DFT results

crystal; method; remark; E(step foot) − E(terrace) [eV]
a single Rh adatom at a B step (with a triangular microfacet), with Ru in every second site of its edge, of Rh(111); r2SCAN+rVV10; "the slab's magnetism may be an artefact; the added element's arrangement is assumed"; -1.067